DFT results

gaseous YCp2(SiH3)⁻, doublet, anion of: bis(cyclopentadienyl)(silyl)yttrium
functional: ωB97X-D3(BJ)
net atomic charge of yttrium in the Hirshfeld scheme: 0.23 e
Hirshfeld charge per Cp ligand: -0.38 e
net charge on the silyl ligand from Hirshfeld analysis: -0.46 e
Hirshfeld spin population on the Y atom: 0.69
Hirshfeld spin population on each cyclopentadienyl ligand: 0.13
Hirshfeld ρ_spin(SiH₃): 0.04